First-principles data

According to LDA, the (100) surface of In2GaP3 (I-4m2, no. 119) (8.1 Å thick) has an ionisation energy of 5.4 eV.
At the r2SCAN level, the (001) surface of fcc La (Fm-3m) (12.8 Å film) (remark: doubtful) shows a density of states N(E) averaged over approximately E_F ± 0.2 eV of 1.464 states/eV per atom.
At the TPSS level, silver manganese phosphate (P-1, no. 2) shows a calculated largest gap near E_F of 0.859 eV and a calculated energy gap between occupied and unoccupied states of 0.859 eV.
At the MACE-MPA-0 (machine-learned potential) level, SnPbGe2Se4 (P4/mmm, no. 123) shows a Hill-averaged shear modulus G_H of 24.49 GPa, an isotropic Young's modulus in the Voigt–Reuss–Hill (VRH) scheme of 63.36 GPa, a highest Gamma-point phonon wavenumber of the calculated cell of 131.6 cm⁻¹, a Voigt-Reuss-Hill Poisson ratio ν_VRH of 0.294, a polycrystalline P-wave velocity of 3.653 km/s and a speed of sound (shear waves, polycrystal) of 1.974 km/s.